First-principles data

According to r2SCAN meta-GGA, trigonal Na2SnTeO6 (space group P-31c, trigonal) has a heat of formation of -1.65 eV atom⁻¹.
According to r2SCAN meta-GGA, NaNbN2 (space group R-3m) has a volume of 11.9 Å3/atom.
At the r2SCAN meta-GGA level, hexagonal intermetallic La2SmAl6 (space group P6/mmm, hexagonal) shows a volume of 24.8 Å3/atom.
According to r2SCAN+rVV10, tetragonal Hf8P9Se7 (space group P4mm, tetragonal) has a bulk modulus K of 114 GPa.